First-principles data

Compound, Case, Method, Remark, Si 2p3/2 XPS binding energy referred to the vacuum level of the surface before adsorption and calibrated to a single measured peak [eV], Si 2p3/2 chemical shift referenced to the substrate's own Si 2p3/2 line [eV], "Si 2p3/2 CLS in the initial-state approximation, relative to the substrate peak [eV]", Screening component of the substrate-referenced silicon 2p3/2 binding-energy shift [eV]
"bare Si(100), with buckled dimers (p(2×2))", "surface Si atom (bonded to 3 Si, and to Ru of the adsorbate; 0.2 Å below the adsorbate-free surface's top heavy atom) beside intact adsorbed RuCp2, coverage 0.85 per nm²", r²SCAN ΔSCF on r²SCAN+rVV10 geometries, "its lab check passed, but had no case like this; partly dissociated, with a bond stretched by over 18%", 104.10, -0.14, -0.16, 0.02